[r2SCAN+rVV10] NEt3 adsorbed on amorphous SiO2 with 4.1 F per nm², coverage 0.69 per nm², intact (remark: one small patch, and a learned potential made the glass; the surface is metastable, as it has a lower form): deformation energy of the surface = 0.03 eV, deformation energy of the adsorbate = 0.05 eV, interaction energy of the deformed adsorbate and surface = -0.70 eV, nonlocal dispersion term of the adsorption energy = -0.51 eV
[r2SCAN+rVV10] GaMe3 adsorbed on Ir(111), with a quarter layer of O in fcc hollows (2×2), molecular adsorption, coverage 0.98 nm⁻² (remark: at best metastable, as a reacted form is lower in r2SCAN+rVV10): deformation energy of the surface = 0.02 eV, deformation energy of the adsorbate = 0.20 eV, interaction energy of the deformed adsorbate and surface = -1.19 eV, nonlocal dispersion term of the adsorption energy = -0.61 eV
[r2SCAN+rVV10] Ti(OtBu)4 adsorbed on bare C54-TiSi2(001), molecular adsorption, coverage 0.64 nm⁻² (remark: partly dissociated, with a bond stretched by over 18%; the thin slab distorts; the surface is metastable, as it has a lower form): deformation energy of the surface = 0.77 eV, deformation energy of the adsorbate = 4.63 eV, interaction energy of the deformed adsorbate and surface = -8.47 eV, nonlocal dispersion term of the adsorption energy = -1.48 eV
[r2SCAN+rVV10] ZrCl4/a-InGaZnO4, clean amorphous surface, molecular adsorption, coverage 0.86 nm⁻² (remark: one small patch, and a learned potential made the glass): deformation energy of the surface = 1.30 eV, deformation energy of the adsorbate = 2.42 eV, interaction energy of the deformed adsorbate and surface = -7.48 eV, nonlocal dispersion term of the adsorption energy = -0.58 eV, zero-point energy change on adsorption = 0.04 eV, highest harmonic wavenumber of the adsorbate = 424 cm-1